First-principles data

Within TASK, interstitial H near the interface of nitrided SiO2 on Si(110) (depth of 0.5 Å in amorphous SiO₂ from interface 1, 1 N neighbor(s) in charge state +1, 1 Si neighbor(s) in charge state -1) (remark: one site in one model; the same calculation in HSE06 missed its lab check) is found to have a +1/-1 CTL with respect to the VBM of Si of 0.97 eV.